Simulation summary

- VNbO5 (P1), neutral O-site vacancy (next to 1 Nb and 2 V), 28-atom simulation cell: PBE total spin magnetic moment of the cell 1.999 Bohr magnetons, largest local spin magnetic moment μ_spin 0.798 Bohr magnetons
- AuCu3-type Pd3La: PBEsol (remark: doubtful) electronic DOS in a window of about ±0.2 eV centered on the Fermi energy 0.243 states/eV per atom
- RuAl2 (I4/mmm), neutral H interstitial, 27-atom cell, Ru-rich: PBE defect formation energy 0.89 eV
- TiSnS3Se (P3m1), Br substituting for Se, 1 in 4: PBE+D3(BJ) (remark: doubtful) total spin magnetic moment of the cell 0.116 Bohr magnetons, largest local spin magnetic moment μ_spin 0.029 Bohr magnetons